{"compound": "hydroxylated (-111)-oriented monoclinic HfO2 surface with 2.3 × 10¹⁴ terminal and 2.3 × 10¹⁴ bridging OH per cm²", "system": "band of the symmetric Mo-O stretch of O bonded to Hf and Mo (one mode per cell) at the reacting site after the step O-H* + O-MoO2Cl* → (O)2MoO2* + HCl (earlier: MoO2Cl2 binds at O-H and loses Cl as HCl), supercell cross-section 1.3 nm²", "method": "DFT-PBEsol", "remark": "other bonds also changed, which the equation doesn't show; the product may have lower forms", "mean length of the stretching bonds [Å]": 1.817}